Crystal	Symmetry	Theory	Result
MnFe2Co	I4/mmm	DFT-r2SCAN	manganese 3d occupation number per atom 5.6; occupied Mn 3d band centre relative to EF -3.46 eV; iron 3d occupation number per atom 6.7; occupied Fe 3d band centre relative to EF -2.86 eV; cobalt 3d occupation number per atom 7.9; occupied Co 3d band centre relative to EF -2.28 eV
Tl2Ta2O7	Fd-3m	DFT-r2SCAN	thallium 6s occupation number per atom 1.3; occupied Tl 6s band centre relative to EF -4.94 eV; thallium 6p occupation number per atom 0.6; occupied Tl 6p band centre relative to EF -4.89 eV; tantalum 5d occupation number per atom 2.3; occupied Ta 5d band centre relative to EF -5.83 eV
SrPtAl11	C2/m	DFT-r2SCAN	platinum 5d occupation number per atom 9.0; occupied Pt 5d band centre relative to EF -4.83 eV; aluminum 3p occupation number per atom 2.2; occupied Al 3p band centre relative to EF -4.27 eV
Tl3Bi3NpS8	R-3m	r²SCAN+rVV10	neptunium 6d occupation number per atom 2.3; neptunium 5f occupation number per atom 3.9; VBM-referenced center of mass of the occupied Np 5f partial DOS -0.82 eV; sulfur 3p occupation number per atom 4.6; VBM-referenced center of mass of the occupied S 3p partial DOS -2.36 eV